1. trigonal Ca2CuZn6 in No. 164: r²SCAN+rVV10+SOC V/N 17.6 Å³/atom
2. cubic Sc3SiO in No. 221: WC V/N 15.7 Å³/atom
3. trigonal Mo3S3Se2Te in No. 156, uniaxial strain ε = +1.6% along [1-100]: HSE06+D3(BJ) V/N 18.4 Å³/atom
4. YInS3 in Pnma: r²SCAN+D3(BJ)-ATM V/N 21.8 Å³/atom
5. trigonal PbHgSnS3 in No. 156: vdW-DF-cx (remark: doubtful: it includes the strain energy of another functional's geometry) formation enthalpy -0.67 eV per atom
6. wolframite-type NiMoO4 in P2/c, -2% biaxial strain in the (010) plane: optB88-vdW (remark: not the ground state) net magnetization 0.33 μB per atom
7. bixbyite gallium(III) oxide: DFT (r2SCAN) lowest zone-center optical phonon frequency (negative if imaginary) 144.7 cm^-1, average high-frequency dielectric constant 3.919, n_avg (long-wavelength limit, mean over directions) 1.980, refractive index difference n_e − n_o 0.000 [experiment: Ga2O3 (C2/m): refractive index = 1.93; Ga2O3 (β, C2/m): electronic permittivity = 3.6]
8. WTi4C5 in I4/m: DFT (r2SCAN) V/N 10.1 Å³/atom
9. trigonal SnGe4Pb in No. 156: PET-OMAD-S (machine-learned potential) formation enthalpy 0.14 eV per atom
10. cubic SrHg3F8 in No. 221: HSE06+BSE exciton binding energy (lowest direct state) 0.866 eV, RI at 589 nm (incl. excitons) 1.821
11. tetragonal Hf2SnSb3 in No. 115: DFT-PBEsol resistivity ρ at 300 K 31.1 μΩ cm
12. tetragonal K2AuCl4 in No. 123: DFT-PBEsol formation enthalpy -1.29 eV per atom